* CO adsorbed on InP(100)-(2×2), ending in P dimers with one H each, coverage 0.72 per nm², reacted: its C on 2 P, inserted into a surface bond, and in the surface 1 P-P bond opened: r2SCAN+rVV10 (remark: not checked against measurements; other products may be lower) energy change on reactive adsorption of the gas-phase molecule (negative if exothermic) -0.39 eV
* adsorbed SiHCl3 on hydroxylated hexagonal-phase La2O3(0001) with a hydroxyl density of 10.0 OH nm⁻², coverage 0.83 per nm², reacted: split into SiHCl2 (on O) and Cl (on La), 1 Si-Cl bond opened: HSE06-D3//r2SCAN+rVV10 (remark: not checked against measurements; one of several forms of this termination; the surface is metastable, as it has a lower form; other products may be lower) energy change on reactive adsorption of the gas-phase molecule (negative if exothermic) -3.12 eV